Calculated properties

TaWTiRu (F$\bar{4}$3m, cubic), at the lattice parameters of TaWMoRu / LDA / electronic density of states near the Fermi level (within about 0.2 eV) 0.557 states/eV per atom / mean carrier speed at the Fermi energy 4.668 10⁵ m/s
3R-LaCuO$_2$ / r²SCAN+D3(BJ) / m$_e$* 0.72 m_0
ordered PbTe$_{0.75}$S$_{0.25}$ (Pm$\bar{3}$m, cubic) / PBE / cell volume per atom 33.8 A^3/atom
ordered ZnSe$_{0.5}$Te$_{0.5}$ (P$\bar{4}$m2, tetragonal), -3.6% (001) biaxial strain, out-of-plane dimension fixed / Stillinger-Weber (force field) / strain energy E$_s$ 42.62 meV per atom / average of the two in-plane principal stresses (tension taken as positive) -8.245 GPa